Simulation summary

Calculations on a neutral Y vacancy (V_Y) in Y₂Ni₄CuP₃ (space group P4̄m2) (40-atom cell, from the pure elements) with DFT (PBEsol) yield an E_form of 4.62 eV.